First-principles data

Q: What does scalar-relativistic CCSD(T) give for an isolated pair of neutral In and Bi atoms (lowest electronic state found, relative to the separate atoms) (remark: not checked against measurements; lacks spin-orbit coupling, which matters here)?
A: The pair interaction energy at an interatomic distance of 2 Å is 3.895 eV, the pair interaction energy at an interatomic distance of 2.2 Å is 0.934 eV, the pair interaction energy at an interatomic distance of 2.4 Å is -0.453 eV and the pair interaction energy at an interatomic distance of 2.6 Å is -1.058 eV.

Task: estimate the LDA result for perovskite SrTiO3 ((111) film at +3% biaxial strain, space group Cc, pseudocubic axes a ≤ b ≤ c, single domain at 0 K and fixed strain) (remark: the same calculation in r2SCAN+rVV10 missed its lab check; the cell is polar, so this may be a frozen ferroelectric's response; omits the quantum motion that keeps real SrTiO3 non-polar).
Answer: minimum eigenvalue of the total (electronic + ionic) dielectric tensor 77.4, intermediate principal value of the static permittivity tensor 102 and static dielectric constant κ along the highest-permittivity principal axis 310

Q: What does PBE0-D3(BJ)/SMD//B3LYP-D4 with no outer waters give for the aqueous conversion of [RuO3(OH)(H2O)] (trigonal bipyramidal, doublet) to [RuO3(OH)] (tetrahedral, doublet) (water in the balanced reaction taken as liquid) (remark: not checked against measurements)?
A: The ΔG⦵ at 25 °C is -5.1 kJ mol⁻¹.

Q: What does rev-vdW-DF2 give for CH3CO adsorbed on Mo(321) (remark: this method missed its lab check)?
A: The ΔEf (vs. CH₄(g), H₂O(g), H₂(g)) is 0.58 eV.